Simulation summary

Calculations on NiP2O7 (space group P21) (at T = 300 K) with r²SCAN+U yield a frequency below which heat is carried (50%) of 83 cm-1 and a frequency below which heat is carried (90%) of 282 cm-1.

With r²SCAN+rVV10, we obtain for NaCl-type BaTe (at T = 600 K) a frequency below which heat is carried (50%) of 53 cm-1 and a frequency below which heat is carried (90%) of 85 cm-1.